First-principles data

formula  symmetry  system  functional  volume [Å³ per atom]
TiTaNbCo$_{9}$  P4mm  +0.8% (100) biaxial strain  DFT-PBE  12
TiNbAl$_{6}$  P4/mmm  -  PET-OMat-S (machine-learned potential)  16